{"formula": "wurtzite AlN", "sg": "P63mc", "case": "interstitial C, net spin 2 μB at charge 0 and 1 μB at charge -1, in a metastable form at charge 0", "xc": "HISS + one-dimensional multiphonon theory with HSE06 coupling", "remark": "the spin is unsure; depends on where the coupling is taken; such values missed their lab check badly, and real capture can be far faster", "direct multiphonon capture cross-section at 300 K (electron capture at charge 0) [cm²]": 3.1e-19}